Simulation summary

| Crystal | Space group | Case | Theory | Result | experimental value |
|---|---|---|---|---|---|
| Pt5LaSi3 | Cmcm | H at an interstitial site (H_i) | r2SCAN meta-GGA | binding energy of one added H atom -0.51 eV; volume that one added H atom takes up 5.0 Å³; change of the cell's net moment with one H atom added 0.00 μB | - |
| aluminium tetraoxycarbide | Cmc2_1 | (010) face | r2SCAN+rVV10 | semilocal electron affinity 3.25 eV; semilocal ionisation energy 7.51 eV | - |
| BiIn2 | P6_3/mmc | (0001) face | DFT (PBEsol) | surface energy 0.43 J/m² | - |
| β-indium(II) selenide | P6_3/mmc | - | r2SCAN+rVV10 | density 5.44 g/cm³; energy above competing phases -41 meV/atom; cohesive energy 3.33 eV/atom | density 5.55 g/cm³ (hexagonal) |
| BaY2S4 | Pnma | - | r2SCAN+rVV10 | volume 25.5 Å³ per atom | - |
| YAgTe2 | P-421m | - | HSE06 hybrid DFT | computed least direct gap 1.48 eV; computed band gap with spin-orbit coupling 1.39 eV | - |
| V2RuGe | Ama2 | (110) surface | r2SCAN meta-GGA | surface energy 2.27 J/m² | - |
| ScTlS2 | P6_3/mmc | (0001) face | r2SCAN meta-GGA | ionization potential 4.30 eV | - |
| Cd2HgS3 | Cc | (010) face | r2SCAN+rVV10 | semilocal electron affinity 5.23 eV; semilocal ionisation energy 6.17 eV | - |
| Al4V11 | P4_2/mnm | - | r2SCAN meta-GGA | largest atomic moment 1.02 μB; magnetisation 0.00 T; size of the spin polarisation at Fermi level 0.00 % | - |
| MgTm8Pb15Sb8O48 | P1 | (10-1) face | r2SCAN meta-GGA | surface energy 0.82 J/m² | - |
| ZnCd2Te2Se | Cmc2_1 | - | r2SCAN meta-GGA | electronic permittivity by r2SCAN 7.15 | - |